1. TiCo2Al (100) surface in Imm2, film thickness 6.2 Å: PBEsol net magnetic moment μ 0.19 Bohr magnetons per atom
2. Sc3C2 in P-3m1: AM05 DOS within ~0.4 eV of EF 0.452 states/eV per atom
3. MgCdZn2TeSe3 in Pm: HSE06 energy relative to the composition-weighted average of MgCdZn2Te4 and MgCdZn2Se4 in their R3m forms 34.81 meV per atom
4. Ti3Ga in Pm-3n, neutral point defect Vac_{Ti}, Ti-rich limit, 32-atom supercell: r2SCAN+D3(BJ) ΔEf 2.15 eV
5. Zr4AuAg (110) surface in P4/mmm, film thickness 6.9 Å: HSE06 calculated band gap 0.00 eV
6. Sc2CuS, film with its surfaces parallel to the (110) planes, about 10 Å thick, orientation given in the ordered crystal's axes, with yttrium in place of the outermost scandium: r2SCAN calculated band gap 0.00 eV
7. Ta3W2N5 in P-6m2: r2SCAN a-axis length 2.910 Å, length of lattice vector c 14.36 Å
8. HfTiBi in Pnma, (001) surface, 9.1 Å film: rev-vdW-DF2 (remark: doubtful: it includes the strain energy of another functional's geometry) surface energy 1.32 J m-2
9. ordered PtS0.5Se0.5 in P-4m2, point defect Cl_{S}, 1/8 substitution: HSE06 calculated max. energy gap near EF 1.146 eV, calculated ε(lowest unoccupied) − ε(highest occupied) 0.000 eV
10. Rh3NiAl6 in P3m1, (11-20) surface, 8.2 Å film: PBEsol surface energy 1.77 J m-2
11. Sc4NiCu3 (110) surface in P4/mmm, film thickness 11.2 Å: HSE06 DOS within ~0.2 eV of EF 0.609 states/eV per atom
12. Au7Al3 in P6_3mc: HSE06 DOS within ~0.4 eV of EF 0.236 states/eV per atom
13. TiCoAl in Cmcm, (001) surface, 4.0 Å film: mBEEF electron work function 4.20 eV
14. Hf2SnSe4Te2 in P3m1, point defect Zr_{Hf} (next to 3 Se and 3 Te), 1/8 substitution: HSE06+D3(BJ) DOS within ~0.4 eV of EF 0.117 states/eV per atom
15. CaAlGeO4F in C2/c: PBEsol mean high-frequency relative permittivity 3.175, directionally averaged long-wavelength refractive index 1.782
16. Al2TaNbO8 in C2, neutral point defect Vac_{O} (site 2 of 4), relative to the pure elements, supercell of 24 atoms: r2SCAN ΔEf 5.76 eV
17. lanthanum vanadate (LaVO4) in I4_1/a, (001) slab, film thickness 8.9 Å: LDA calculated minimum direct band gap 2.901 eV
18. Rb3AuI2 in I4/mmm, (100) surface, 7.6 Å film: PBEsol electron affinity χ 2.09 eV
19. BaMnP2Se8 in P-3, (11-20) surface, 9.1 Å film: HSE06 (remark: doubtful) calculated band gap 0.48 eV
20. GeSiS3 in P2_1/c, ultrathin sheet, 1L: r2SCAN+rVV10 formation energy -0.56 eV/atom
21. Ti4MnSe8 in R-3m, point defect As_{Se} (3-fold site), 1/16 substitution: PBEsol+DMFT maximum PM-phase persistent d-shell moment 4.287 Bohr magnetons, largest equal-time local magnetic moment of any d shell 4.352 Bohr magnetons
22. CsGaBiH in P3m1: r2SCAN (remark: doubtful: two programs disagree under PBEsol) ⟨dNN⟩ 2.225 Å, avg. NN distance (Ga) 1.629 Å
23. RuCu5 (100) surface in C2/m, film thickness 11.5 Å: PBEsol electron work function 4.87 eV
24. Co2Hf3Ge4 (010) surface in C2/m, film thickness 6.0 Å: LDA net magnetic moment μ 0.11 Bohr magnetons per atom
25. Ti2Cu3Al3 in Pmmm, neutral point defect Vac_{Al} (site 2 of 3), simulation box of 32 atoms: PBEsol DOS within ~0.4 eV of EF 0.739 states/eV per atom
26. YHfIr2 in P4/mmm: vdW-DF2 min. optical phonon freq. at Γ (imag. as negative) 68.58 1/cm
27. Zn6S5Se (100) surface in C2, film thickness 17.2 Å: Stillinger-Weber (force field) surface energy 1.16 J m-2
28. Au5Zn4Ge (110) surface in P4/mmm, film thickness 9.1 Å: PBEsol ⟨dNN⟩ 2.678 Å, film thickness measured between the outermost atomic centers 7.157 Å, min. internuclear distance 2.613 Å
29. Ca2LuSbO6 in R-3: PBEsol min. optical phonon freq. at Γ (imag. as negative) 115.5 1/cm
30. Hf2PdCu2 (100) surface in P4/mbm, film thickness 10.2 Å: vdW-DF-C09 electron work function 3.45 eV
31. germanium diarsenide (GeAs2) in Pbam: r2SCAN+D3(BJ)-ATM harmonic mean of the directional hole effective masses 0.430 m_0
32. CsVI3 (10-10) surface in P6_3/mmc, film thickness 20.7 Å: r2SCAN (remark: not the ground state) calculated band gap 1.65 eV